low-density amorphous SiO₂, reaction Si-O + H2O → Si-OH + H-O of one molecule with one Si-O bond, at one 1.61 Å bond picked as typical, with the attacked Si bonded to 4 O, and the leaving O to 2 Si at an angle of 146° to the bond | PBE0-D3(BJ) on r2SCAN+rVV10 geometries (remark: barely checked against measurements; the glass is a bond-switching model; probably about 0.2 eV too low, to judge by coupled cluster on molecules) | transition-state energy relative to the gas-phase molecule and pristine glass: 1.30 eV | activation energy relative to the molecule's lowest-energy state next to the bond: 1.65 eV
bare (0001) face of ruthenium, reaction Ru(EtCp)(NC4H4) → Ru(EtCp)* + NC4H4* (Ru(EtCp)(NC4H4) = (ethylcyclopentadienyl)(pyrrolyl)ruthenium) at a full inhibitor layer of aniline (bound by aniline → C6H6N* + ½ H2; 1.9 per nm²), less one molecule per cell,, 1.57 nm² cell | rev-vdW-DF2//r2SCAN+rVV10 (remark: not checked against measurements) | transition-state level, with the zero of energy at the separated reactants: -2.52 eV | activation barrier relative to the adsorbed state: 0.77 eV | transition-state destabilization by the inhibitor (positive if raised), inhibited minus uninhibited surface at their respective best sites: 0.64 eV | ΔEr for forming the adsorbed products from the non-interacting reactants: -2.67 eV
β-Si₃N₄(0001) bearing 6.0 NH₂ groups and 6.0 NH groups per nm², reaction N-H* + Ir(acac)3 → N-Ir(acac)2* + Hacac (first ligand exchange), 1.50 nm² cell | rev-vdW-DF2//r2SCAN+rVV10 (remark: r2SCAN+rVV10 missed its lab check on barriers; a structure isn't fully relaxed) | ΔE‡ measured from the infinitely separated reactants: 1.05 eV
amorphous Al2O3 with 7.2 OH per nm², reaction MoCl5 → MoCl4* + Cl* at a full inhibitor layer of butanoic acid (bound by nPrCOOH + OH* → C4H7O2* + H2O; 4.5 per nm²), 1.11 nm² cell | optB88-vdW//r2SCAN+rVV10 (remark: not checked against measurements; from a constrained structure, not a true saddle; one patch of a glass that a learned potential made; the slab has a lower form) | transition-state level, with the zero of energy at the separated reactants: 2.46 eV | activation barrier relative to the adsorbed state: 3.22 eV | transition-state destabilization by the inhibitor (positive if raised), inhibited minus uninhibited surface at their respective best sites: 4.04 eV